Compound	Space group	System	Method	Remark	Result
Sn2Ge3SeTe4	Cm	neutral Ge-on-Te antisite (site 4 of 4), 30-atom cell	rev-vdW-DF2	-	calculated widest gap near the Fermi level 0.392 eV; calculated gap between filled and empty levels 0.000 eV
ordered Ga0.75Al0.25P0.5Sb0.25As0.25	P1	-	DFT-PBEsol	doubtful: the gap is so narrow that the bands may be inverted	mean electron mass 0.09 electron masses
Bi3SbS2Te4	Pm	-	SCAN+rVV10	-	calculated widest gap near the Fermi level 0.354 eV; calculated gap between filled and empty levels 0.354 eV
YSc5Ni2Zn4	C2/m	-	DFT-HSE06	-	volume 18 Å³ per atom